First-principles data

DD-PBE0 on HSE06 geometries predicts that a missing B atom in h-boron nitride in P6<sub>3</sub>/mmc, no. 194 (at the measured lattice, charge -2, spin 1/2, about Cs symmetry, nucleus: B with 3 N at 1.43 to 1.45 Å, 3.78 Å from the atom with the most spin, mean of 2 alike) has an isotropic ¹¹B hyperfine coupling a of 1.98 MHz, an axial ¹¹B hyperfine coupling b (A∥ = a + 2b) of 0.53 MHz, a quadrupole coupling eQVzz/h of ¹¹B of 3.72 MHz and a net spin on the atom (in its Voronoi cell) of 0.002 electrons.

DD-PBE0 on HSE06 geometries predicts that the H-B pair (H<sub>i</sub>–B<sub>Si</sub>) in 4H-silicon carbide (4H polytype, charge -1, spin 1/2, on the hexagonal site of Si, about C3v symmetry, nucleus: B with 3 C at 1.66 to 1.67 Å and 1 H at 1.71 Å, part of the defect and with the most spin) has an isotropic ¹¹B hyperfine coupling a of 47.7 MHz, an axial ¹¹B hyperfine coupling b (A∥ = a + 2b) of 23.2 MHz, a quadrupole coupling eQVzz/h of ¹¹B of 1.66 MHz and a net spin on the atom (in its Voronoi cell) of 0.316 electrons.